Simulation summary

InGaZnO$_4$ (IGZO) [P2/m], point defect $\mathrm{Mn_{Ga}}$, Ga and Zn ordered in rows, charge 0, spin 2, about Cs symmetry, nucleus: In with 6 O at 2.15 to 2.27 Å, 3.66 Å from the atom with the most spin by HSE => quadrupole coupling eQVzz/h of ¹¹⁵In 216 MHz, field-gradient asymmetry η 0.54, net spin on the atom (in its Voronoi cell) 0.002 electrons, net s spin on the atom (in its PAW sphere) 0.001 electrons, net p spin on the atom (in its PAW sphere) 0.001 electrons
alpha-quartz silicon dioxide [P3$_2$21], point defect $\mathrm{C_{i}}$, overall spin moment 1 μB when the defect charge is +1, 0 μB when it is 0 by r2SCAN + one-dimensional multiphonon theory with HSE06 coupling (remark: one charge is never the lowest (negative U); the same atoms are lower as another defect; such values missed their lab check badly, and real capture can be far faster) => direct multiphonon capture cross-section at 300 K (hole capture at charge 0) 1.8e-17 cm²